Calculated properties

Q: What does DFT (r2SCAN) give for Mg on Si's site next to Sn on Si's site in alpha-quartz SiO2 [P3221] (in its lowest form at each charge) (remark: not checked against measurements)?
A: The Ω$_{rel}$ for q = -2 with E$_F$ at the valence-band maximum is 26.4 Å^3, the relaxation volume at charge -2, Fermi level at the bottom of the conduction band is -3.4 Å^3, the slope of defect formation energy vs. (001) biaxial tensile strain, charge state -2, Fermi level at VBM is -138 meV/%, the minimum ∂E$_{form}$/∂ε over orientations, uniaxial tension along [100] with lateral relaxation, charge state -2, Fermi level at E$_v$ is -93 meV/% and the max ∂E$_{form}$/∂ε for [100] uniaxial stress, tension positive, maximum taken over orientations, charge state q = -2, ε$_F$ = VBM is -39 meV/%.

Task: estimate the DFT (r2SCAN) result for the ($\mathrm{Ga_{Si}}$–$\mathrm{Fe_{i}}$) defect complex in Si (lowest-energy configuration for each charge state).
Answer: lowest eigenvalue of the elastic dipole tensor in charge state +1, with the Fermi level at the VBM (positive for lattice expansion) 3.2 eV, middle eigenvalue of the elastic dipole tensor, charge state +1, E$_F$ at the valence band maximum (positive for lattice expansion) 4.6 eV and largest elastic dipole eigenvalue at charge +1, Fermi energy at the valence-band maximum (positive if the lattice expands) 5.6 eV

Task: estimate the r²SCAN molecular dynamics result for a recoiling Mo atom in MoS2 (2H polytype, bonded to 6 S, 150-atom cell at 0 K, at r2SCAN+rVV10's lattice, kicked about 3° off the line of one of its bonds, away from that neighbour, 42° from pointing at a bonded neighbour, 47° from the c axis, on a line that passes 1.3 Å from the S atom 3.8 Å ahead, one trajectory after a recoil of 27.1 eV).
Answer: recoil atom kinetic energy after 70.64 fs 4.51 eV, recoil atom kinetic energy after 102.08 fs 3.33 eV, recoil atom kinetic energy after 153.01 fs 0.35 eV, recoil atom kinetic energy after 230.19 fs 1.19 eV, recoil atom kinetic energy after 340.29 fs 0.21 eV and recoil atom kinetic energy after 509.79 fs 0.05 eV

Q: What does r²SCAN+rVV10//rev-vdW-DF2 give for cyclo[C(CH$_3$)CH(SiI)CHCHCH] adsorbed on Sc/Si-terminated ScSi(010) (axes c < a < b) (remark: the same calculation in rev-vdW-DF2 missed its lab check; an adsorbate has partly split; some starts fell apart, so it may be short-lived)?
A: The formation energy with CH$_4$(g), SiH$_4$(g), HI(g) and H$_2$(g) as reference species is 5.55 eV.

Task: estimate the rev-vdW-DF2 result for the reaction Co(CH3N(CH3)CH2CHN(CH3)CH3)Cl* → CoCl* + CH3N(CH3)CH2CHN(CH3)CH3* on Co(0001) (remark: this method missed its lab check; an earlier saddle may be higher).
Answer: barrier height from the adsorbed reactant to the transition state 0.80 eV

Q: What does DFT (PBEsol) give for an individual W adatom on top of the second pseudomorphic W layer on Ta(110) (remark: the same calculation in r2SCAN+rVV10 missed its lab check on metal adatoms; the added element's arrangement is assumed)?
A: The adsorption energy relative to the free atom (negative = bound) is -7.535 eV.

Task: estimate the HSE06 ΔSCF on r²SCAN geometries result for an In atom (with a share of the trapped electrons; neighbours O at 2.06, 2.14, 2.15, 2.24 and 2.28 Å; nearest metal In at 3.04 Å; 2.02 Å from the defect) at an O vacancy (charge 0; the missing O was bonded to 4 In; nearest metals In at 1.9 Å, In at 2.0 Å, In at 2.4 Å, In at 2.5 Å and In at 3.6 Å) in amorphous In2O3 (remark: not checked against measurements; a learned potential made the glass; it may ionize in a larger cell).
Answer: In 3d chemical shift in binding energy, referenced to the average of all In sites in the defect-free film -0.53 eV

Q: What does rev-vdW-DF2 give for AlH(CH3) adsorbed on Al/Rh-terminated RhAl(110) precovered with 3.0 PF3 per nm² (1.01 nm² cell) (remark: a bond is so stretched that an adsorbate may be little more than its pieces)?
A: The shortest Al–Rh bond length between adsorbate and surface is 2.44 angstrom, the shortest Al(adsorbate)–Al(surface) bond length is 2.96 angstrom, the shortest H–Rh bond length between adsorbate and surface is 1.65 angstrom, the adsorbate Al–C bond length is 1.95 angstrom and the adsorbate C–H bond length is 1.10 angstrom.

Q: What does r²SCAN+rVV10 + harmonic transition-state theory on rescaled rev-vdW-DF2 geometries and vibrations give for diffusion of subsurface O toward the Cu(111) surface (most weakly bound atom of a 5.9 atoms/nm² O adlayer (3 per cell), the rest remaining adsorbed, from its most stable site at a depth of 2.15–4.3 Å to its most stable subsurface site within 2.15 Å of the surface) (remark: not checked against measurements; metastable, as a structure with another adatom moved lies lower; a lower minimum on the inner side makes the barrier from there higher; the saddle leads to a state with another adatom moved)?
A: The log₁₀(k/s⁻¹) at 200 °C is 6.2, the log₁₀(k/s⁻¹) at 300 °C is 7.4 and the log₁₀(k/s⁻¹) at 400 °C is 8.1.

Task: estimate the HSE06 (partly with r²SCAN force constants) + T-matrix result for $\mathrm{As_{i}}$ in MgO (charge state +3) (remark: not checked against measurements; the defect's scattering is probably a little low; a charged defect's resonance can depend on the cell's size).
Answer: lowest phonon resonance frequency (sharp or broad resonance) in the scattering phase shifts 4.3 THz

Q: What does PBEsol ΔSCF on r²SCAN+rVV10 geometries give for a surface As atom (bonded to 2 Ga, and to O of the adsorbate; 0.2 Å above the adsorbate-free surface's top heavy atom) beside intact adsorbed RuO4 on bare GaAs(110) (coverage 0.74 per nm²) (remark: its lab check passed, but had no case like this; partly dissociated, with a bond stretched by over 18%; its calibration, in a metal, may not carry over; a bond of the surface opens)?
A: The BE(As 3d5/2) relative to E$_{vac}$ of the surface prior to adsorption (single-line experimental calibration) is 46.19 eV.

Task: estimate the r²SCAN+rVV10 result for the reaction Zr* + 4 F* + 3 HI(g) → Zr vacancy + ZrFI3(g) + 3 HF(g) at a top Zr atom (originally bonded to 6 F) on ZrF$_4$ (β polymorph), (-111) surface (lateral cell area of 1.80 nm²) (remark: this method missed its lab check on which materials etch).
Answer: overall energy of reaction per atom etched 3.63 eV

Q: What does hybrid DFT (HSE06) give for a-La$_2$O$_3$/a-SiO$_2$ interface with a nearby oxygen vacancy (1.2 Å into the amorphous SiO2 from interface 1, total charge 0, reaction: Si-Si + H2O → Si-OH + H-Si) (remark: one path at one site in one model; the reactants have a lower arrangement; not checked against measurements)?
A: The energy of the final state relative to the initial state is -1.43 eV.

Q: What does r²SCAN+rVV10 give for SiH$_2$I$_2$ adsorbate on dimerized Si$_{0.5}$Ge$_{0.5}$(100), 2×1 reconstruction, every dimer atom carrying exactly one Cl (coverage 0.82 per nm², reacted: split into SiH2ClI (with Cl from the surface, unbound) and I (on Ge), 1 I-Si bond opened) (remark: not checked against measurements; one random arrangement of the alloy; other products may be lower)?
A: The adsorption energy of the reacted state relative to the gas-phase molecule (negative if exothermic) is -0.70 eV.

Q: What does hybrid DFT (HSE06) give for the ($\mathrm{Zr_{Y}}$–$\mathrm{V_{O}}$) defect complex in C-type Y$_2$O$_3$ (charge 0, spin 1/2, on the Y site with 6 O at a mean 2.28 Å, about C1 symmetry, nucleus: O with 4 Y at 2.23 to 2.30 Å, 4.28 Å from the atom with the most spin)?
A: The local p-channel spin population (PAW-sphere projection) is 0.010 electrons.

Task: estimate the optB88-vdW on rev-vdW-DF2 geometries result for an ordered monolayer of the alcohol C8H18O (R-OH → RO* + H*, R = octyl, H* on a surface anion) on adsorbate-free GaN(10-10) (2.43 molecules/nm², 2 per cell) (remark: not checked against measurements).
Answer: average reaction energy per adsorbate (uncoated surface and gas as reference, negative = favourable) -3.26 eV

Q: What does DD-RSH-CAM give for $\mathrm{Er_{Zr}}$ in monoclinic ZrO$_2$ [P2$_1$/c, no. 14] (remark: a charge may not be stable; a further charge may be stable; this method missed its lab check)?
A: The q$_{max}$ (stable charge states) is 2 e.

Task: estimate the rev-vdW-DF2 result for solid Pr(diglyme)(hfac)3 (molecular crystal, space group P21/c, 4 formula units per primitive cell, an ordered model of a disordered crystal).
Answer: d$_{avg}$(Pr–O) 2.519 angstrom, smallest intermolecular F–H separation 2.42 angstrom, smallest intermolecular O–H separation 2.51 angstrom and smallest intermolecular F–F separation 2.79 angstrom

Task: estimate the RPBE ΔSCF on r²SCAN+rVV10 geometries result for a Cl atom (in Cl4Ta; bonded to Ta, and to 2 Mo of the surface; one of 2 alike) of the adsorbed product of the step TaCl5 → TaCl4* + Cl* on bare Mo(110) (coverage 0.89 per nm²) (remark: not checked against measurements; the product may have lower forms).
Answer: ΔE$_B$(Cl 2p3/2) + Φ(adsorbate-free surface), relative to the average over 5 Cl bonded to Ta in gaseous TaCl$_5$ -2.17 eV

Task: estimate the optB88-vdW//rev-vdW-DF2 result for adsorbed C$_2$H$_5$ on θ-CuAl$_2$(101) with mixed Al/Cu termination (remark: the same calculation in rev-vdW-DF2 missed its lab check).
Answer: E$_{form}$ using CH$_4$ gas and H$_2$ gas as references 0.90 eV

Q: What does LAK on r²SCAN geometries give for an In atom (bonded to 5 O; 3.53 Å from the defect) at interstitial H (charge +1; as a hydroxyl; nearest metals Zn at 2.3 Å, Ga at 2.5 Å, Zn at 2.5 Å, In at 2.7 Å and Ga at 2.9 Å) in amorphous indium gallium zinc oxide with an atomic ratio of In:Ga:Zn = 2:1:2 (remark: such values missed their lab check, which had only other elements; a learned potential made the glass)?
A: The C_Q (e²qQ/h) of ¹¹⁵In is 224 MHz.

Q: What does CCSD(T) with measured sublimation enthalpies and rev-vdW-DF2's formation energy of the solid give for the reaction MoO2Cl2(g) + 9 SiH2I2(g) → MoSi2(s) + 2 SiI3OH(g) + 4 SiHI3(g) + SiCl2(g) + 6 H2(g)?
A: The enthalpy of reaction at 298 K is -4.47 eV.

Q: What does hybrid DFT (HSE06) give for Rh on Sn's site in rutile SnO2 [P42/mnm] (net spin 1 μB at charge 0 and 0 μB at charge -1) (remark: such barriers missed their lab check, and real ones can be far lower)?
A: The classical barrier for electron capture at charge state 0 (configuration-coordinate diagram) is 0.00 eV, the Marcus barrier for electron capture in charge state 0 is 0.00 eV, the classical hole capture barrier at charge -1 from the configuration coordinate diagram is 0.88 eV and the activation barrier for capture of a hole at charge -1, Marcus model is 0.81 eV.

Q: What does r²SCAN on r²SCAN+rVV10 geometries give for a surface Al atom (bonded to 3 N and F; 1.8 Å below the adsorbate-free surface's top heavy atom) beside intact adsorbed TiCl4 on AlN (0001) face with adsorbed fluorine (F/top-layer Al atomic ratio = 0.75) (1.00 nm⁻² coverage) (remark: the slab has an unscreened polarization field; a bond of the surface opens)?
A: The ground-state Bader charge of Al is 2.42 e and the Al Bader charge (core-hole state, incl. hole charge) is 2.68 e.